Simulation summary

Within optB86b-vdW, BiHgF3 [R3m] is found to have a heat of formation of -1.9 eV atom⁻¹.